DFT results

r2SCAN+rVV10 predicts that a sheet of GeIn2Te4 [R-3m, rhombohedral] (2 layers) (remark: doubtful) has a cleavage energy of 0.31 J/m2. RPBE gives pyrite-type PdSe2 a density of states within about 0.4 eV of the Fermi level of 0.593 states/eV per atom.